Simulation summary

PBE0-D3(BJ)//ωB97X-D3(BJ) run on Br atom elimination from SnF2Br upon gas-phase electron capture to leave the SnF2⁻ anion (remark: not checked against measurements) finished: 0 K thermochemical limit for the reaction = 0.07 eV
DFT-r2SCAN run on In-Ga-Zn oxide (amorphous, 2:1:1 metal atomic ratio), O atom (bonded to 3 In and 1 Ga; 3.28 Å from the defect) at an O vacancy (charge 0; the missing O was bonded to 3 In; nearest metals In at 1.7 Å, In at 1.9 Å, In at 2.3 Å, In at 3.1 Å and Ga at 3.3 Å) (remark: not checked against measurements; a learned potential made the glass; with the core hole its sign may differ) finished: initial-state oxygen 1s core-electron binding energy minus its mean value in the film without defects = 0.56 eV, O 1s BE shift (initial state only, same atom, defective minus pristine) = -0.04 eV